Calculated properties

## rhombohedral indium gallium copper oxide (InGaCuO4) (space group R3m, rhombohedral), +1% strain applied along the [0001] axis
PBEsol results
lattice constant a: 3.369 Å
lattice constant c: 24.80 Å
density: 6.378 g/cm³
mean distance to the nearest neighbour: 1.979 Å
shortest distance from In to its first shell of neighbours: 2.177 Å
longest distance from In to its first shell of neighbours: 2.242 Å

## tetragonal calcium lead titanium oxide (CaPbTi2O6) (space group P4/mmm, tetragonal)
PBE results
lattice constant a: 3.923 Å
lattice constant c: 7.859 Å
density: 6.028 g/cm³
mean distance to the nearest neighbour: 2.111 Å

## hexagonal diplatinum silicide (space group P63/mmc, hexagonal), pressurized to 16 GPa
PBEsol results
lattice constant a: 4.078 Å
lattice constant c: 5.638 Å
density: 17.10 g/cm³
mean distance to the nearest neighbour: 2.485 Å
measured: Pt2Si (I4/mmm) at ambient pressure: density = 16.268 g/cm³ (X-ray)

## trigonal ordered BaZr0.5Ti0.5S3 (space group P-3m1, trigonal), under biaxial strain of -1.2% in the (11-20) plane
PBEsol results
lattice constant a: 6.671 Å
lattice constant c: 5.902 Å
density: 4.384 g/cm³
mean distance to the nearest neighbour: 2.618 Å
shortest distance from S to its first shell of neighbours: 2.426 Å
longest distance from S to its first shell of neighbours: 2.518 Å

## trigonal BiAsPI (space group P3m1, trigonal), pressurized to 2 GPa
PBEsol results
lattice constant a: 3.789 Å
lattice constant c: 24.24 Å
density: 7.304 g/cm³
mean distance to the nearest neighbour: 2.799 Å
shortest distance from I to its first shell of neighbours: 3.125 Å
longest distance from I to its first shell of neighbours: 3.789 Å

## monoclinic Cd6S2SeTe3 (space group Cm, monoclinic), under biaxial strain of -1% in the (001) plane
LDA results
lattice constant a: 15.92 Å
lattice constant b: 4.298 Å
lattice constant c: 10.42 Å
density: 5.803 g/cm³
mean distance to the nearest neighbour: 2.588 Å
shortest distance from S to its first shell of neighbours: 2.496 Å

## monoclinic indium gallium arsenide (In5GaAs6) (space group Cm, monoclinic), under biaxial strain of +3.6% in the (001) plane
r2SCAN results
lattice constant a: 22.50 Å
lattice constant b: 4.425 Å
lattice constant c: 7.300 Å
density: 5.222 g/cm³
mean distance to the nearest neighbour: 2.605 Å
shortest distance from In to its first shell of neighbours: 2.629 Å

## rhombohedral ordered CdS0.2Se0.4Te0.4 (space group R3m, rhombohedral)
PBE results
lattice constant a: 4.466 Å
lattice constant c: 54.75 Å
density: 5.306 g/cm³
mean distance to the nearest neighbour: 2.685 Å
shortest distance from Se to its first shell of neighbours: 2.675 Å
longest distance from Se to its first shell of neighbours: 2.714 Å

## orthorhombic W3GeSi5 (space group Imm2, orthorhombic), under biaxial strain of +1.6% in the (001) plane
PBE results
lattice constant a: 3.301 Å
lattice constant b: 9.914 Å
lattice constant c: 7.889 Å
density: 9.835 g/cm³
mean distance to the nearest neighbour: 2.598 Å
shortest distance from Ge to its first shell of neighbours: 2.629 Å

## monoclinic tantalum vanadium sulfide (TaVS5) (space group Pm, monoclinic), pressurized to 2.5 GPa
PBEsol results
lattice constant a: 4.547 Å
lattice constant b: 4.041 Å
lattice constant c: 7.283 Å
density: 4.871 g/cm³
mean distance to the nearest neighbour: 2.273 Å
shortest distance from S to its first shell of neighbours: 2.198 Å

## monoclinic ordered NbAs0.25P0.75 (space group C2, monoclinic), +2% strain applied along the [010] axis
PBEsol results
lattice constant a: 4.713 Å
lattice constant b: 11.59 Å
lattice constant c: 4.713 Å
density: 6.963 g/cm³
mean distance to the nearest neighbour: 2.532 Å
shortest distance from Nb to its first shell of neighbours: 2.521 Å

## orthorhombic AuZn2Ga2 intermetallic (space group Ccc2, orthorhombic), under biaxial strain of -1% in the (010) plane
PBE results
lattice constant a: 5.101 Å
lattice constant b: 12.22 Å
lattice constant c: 5.766 Å
density: 8.635 g/cm³
mean distance to the nearest neighbour: 2.649 Å
shortest distance from Zn to its first shell of neighbours: 2.629 Å